| Compound | Symmetry | Functional | Result |
|---|---|---|---|
| K3NaTc2O8 | C2/m | r²SCAN shifted to the HSE06 gap | refractive index at long wavelengths 1.92; electronic permittivity 3.68; birefringence at long wavelengths 0.038; birefringence at 589 nm 1.437; onset of direct absorption at 1 per μm 1.57 eV; calculated onset above band gap 0.01 eV |
| MgAu6Zn5 | Cmmm | r²SCAN | states at Fermi level with spin-orbit coupling 0.23 per eV per atom |
| orthorhombic Sr3CoTaO7 | Fmm2 | r²SCAN+U | mean Bader basin volume (Sr) 16.6 Å³; mean Bader basin volume (Co) 7.7 Å³; mean Bader basin volume (Ta) 8.7 Å³; mean Bader basin volume (O) 13.8 Å³ |
| monoclinic Sc6PS5 | C2/m | r²SCAN | nearest neighbours (Sc–P) 2.54 Å; nearest neighbours (Sc–S) 2.61 Å |
| Sr3LaFe2Ta2O12 | P1 | r²SCAN+U | Curie Weiss temperature -25 K |
| tetragonal TmB2C2 | P4/mbm | r²SCAN | mean Bader charge (Tm) 1.83 e; mean Bader charge (B) 1.74 e; mean Bader charge (C) -2.65 e |
| monoclinic KMoCl6 | Cm | r²SCAN+U+rVV10 | mean Bader charge (K) 0.89 e; mean Bader charge (Mo) 2.17 e; mean Bader charge (Cl) -0.51 e |
| monoclinic PtTiF6 | C2/m | r²SCAN+rVV10 | nearest neighbours (Ti–F) 1.79 Å; nearest neighbours (Pt–F) 1.98 Å |
| tetragonal SrNi4Sn2 | I4/mcm | r²SCAN | states at Fermi level with spin-orbit coupling 0.66 per eV per atom |
| Ac4MgCr3O12 | P-1 | r²SCAN+U | nearest neighbours (Cr–O) 1.89 Å; nearest neighbours (Mg–O) 2.02 Å; nearest neighbours (Ac–O) 2.58 Å |
| orthorhombic Cs2InSb | Amm2 | r²SCAN+rVV10 shifted to the HSE06 gap | refractive index at long wavelengths 3.01; electronic permittivity 9.08; refractive index at 589 nm 3.17; birefringence at long wavelengths 0.852; birefringence at 589 nm 1.773; onset of direct absorption at 1 per μm 0.60 eV |
| tetragonal PuRh2Au | P4/mmm | r²SCAN | formation energy -0.53 eV/atom |